Computed values

At the DFT-r2SCAN level, ZrO2 (P42/nmc) (tetragonal phase, tensile loading in the [100] direction, all other stress components relaxed) (remark: past the first instability in r2SCAN) shows a length of the most stretched Zr–O bond at 2.5% tensile strain of 2.439 angstrom, a length of the most stretched Zr–O bond at 5% tensile strain of 2.487 angstrom, a length of the most stretched Zr–O bond at 7.5% tensile strain of 2.545 angstrom, a length of the most stretched Zr–O bond at 10% tensile strain of 2.611 angstrom, a length of the most stretched Zr–O bond at 12.5% tensile strain of 2.694 angstrom and a length of the most stretched Zr–O bond at 15% tensile strain of 2.801 angstrom.
At the optB88-vdW on rev-vdW-DF2 geometries level, an ordered monolayer of the phosphonic acid C8H19O3P (R-PO(OH)2 → RPO3H* + H*, R = octyl, H* on a surface anion) on bare SnO2(110) in the rutile structure (2-molecule cell, 4.66 molecules/nm²) (remark: this kind of calculation missed its lab check; sensitive to the slab's thickness; such changes were mostly too negative; not every molecule is bonded to the surface; a proton has passed between the heads, so the equation gives their average form) shows a Φ_coated − Φ_uncoated (step in E_vac at zero band bending) of -1.59 eV.
According to r2SCAN+rVV10//rev-vdW-DF2, SiHF2(ads) → SiF2(ads) + H(ads) on the Rh(100) surface (remark: the same calculation in rev-vdW-DF2 missed its lab check; no saddle was found on the path) has an E_max(proposed path) − E(adsorbed reactant) of 0.00 eV.
According to DFT-HSE06, a Zn-on-Zr substitution in HfZrO4 (P21) (ordered compound, μi set to the pure elements) (remark: a hybrid suits this metal reservoir poorly; not checked against measurements) has a formation energy with the Fermi level at midgap of 7.12 eV, an equilibrium charge state for a mid-gap Fermi level of -2 e, a formation energy (charge 0, Fermi level at VBM) of 10.06 eV and a formation energy (charge -2, Fermi level at VBM) of 12.86 eV.
At the G0W0@ωB97X-D3(BJ)//ωB97X-D3(BJ) level, gaseous Si(CH2Ph)F3 (name: (benzyl)trifluorosilane) shows a binding energy of occupied level 1, counted from the highest, with levels of like energy grouped of 9.2 eV, a binding energy of occupied level 2, counted from the highest, with levels of like energy grouped of 9.5 eV, a binding energy of occupied level 3, counted from the highest, with levels of like energy grouped of 12.4 eV, a binding energy of occupied level 4, counted from the highest, with levels of like energy grouped of 12.5 eV, a binding energy of occupied level 5, counted from the highest, with levels of like energy grouped of 13.8 eV and a binding energy of occupied level 6, counted from the highest, with levels of like energy grouped of 14.1 eV.
According to ωB97M-V//r2SCAN+rVV10, Ti(OiPr)4 adsorbed on bare GaN(10-10) (coverage 0.55 × 10¹⁴ cm⁻², molecular state) (remark: not checked against measurements) has a binding energy to the surface (negative if bound) of -4.57 eV.
According to rev-vdW-DF2//r2SCAN+rVV10, CHF3 on the fluorinated anatase TiO2(101) surface, terminal F 5.2 nm⁻², bridging F 5.2 nm⁻² (coverage 0.86 × 10¹⁴ cm⁻², molecular state) (remark: not checked against measurements) has a binding energy to the surface (negative if bound) of -0.17 eV.
At the HSE06 on r2SCAN+rVV10 geometries level, polar orthorhombic (Pca21) HfO2 with Mg on 6.25% of the cation sites and compensating vacancies on 3.12% of the O sites ((001) film, -2% biaxial strain, Hf30Mg2O62 SQS cell, homogeneous polarization switching via Pbcm with O crossing the cation planes) (remark: not checked against measurements) shows a switching barrier Eb of 163.7 meV per formula unit.
According to DFT-PBEsol, Mg diffusion along the Σ19 (331)[1-10] symmetric tilt grain boundary in fcc Al (remark: the same calculation in r2SCAN missed its lab check) has a ΔE_sub of Mg relative to the most stable Mg state there of 0.00 eV, a relative energy of the substitutional Mg–vacancy pair on Al sites, referenced to the most stable Mg state there of 0.17 eV and an interstitial or interstitialcy Mg defect energy, with the most stable Mg state there as zero of 0.29 eV.
According to r2SCAN+rVV10//rev-vdW-DF2, the reaction H2O2* → 2 OH* on Mo(110) precovered with 4.5 N(CH3)2 per nm² (1.12 nm² cell) (remark: the same calculation in rev-vdW-DF2 missed its lab check on clean surfaces' barriers; the layer rearranges into a higher form than its reference, and a lower one may exist; any barrier to entering the layer is left out; only an estimate, as no saddle converged) has an energy of the activated complex relative to the reactant in the gas phase of -0.40 eV.
According to HSE06 ΔSCF on r2SCAN+rVV10 geometries, a surface Ga atom (bonded to 3 As, and to N of the adsorbate; 0.3 Å below the adsorbate-free surface's top heavy atom; one of 2 alike) beside intact adsorbed Ti(NMe2)4 on bare GaAs(110) (coverage 0.74 per nm²) (remark: its lab check passed, but had no case like this) has a Ga 2p3/2 relative binding energy (substrate line set to zero) of -0.06 eV.
According to DFT-r2SCAN, a Zn atom (bonded to 4 O; 3.73 Å from the defect) at an O vacancy with one H 3.9 Å away (charge -1; as H on metal; the missing O was bonded to 2 Ga and 1 Zn; the metals nearest to the vacant site are Zn at 1.2 Å, Ga at 1.8 Å, Ga at 2.2 Å, Zn at 3.1 Å and Zn at 3.6 Å) in amorphous In-Ga-Zn-O (In:Ga:Zn = 1:3:2) (remark: not checked against measurements; a learned potential made the glass; metals trap two of the electrons, and in HSE06 such forms are almost never as stable as charge +1; includes a lasting rearrangement of the glass; without the cell's charged background, about 0.2 eV higher per unit of positive charge; with the core hole its sign may differ) has a Zn 1s XPS binding energy shift (initial-state approximation) referenced to the mean of all Zn sites in the defect-free film of 0.20 eV and a ΔEB(Zn 1s, initial state) with respect to the same site in the defect-free cell of 0.26 eV.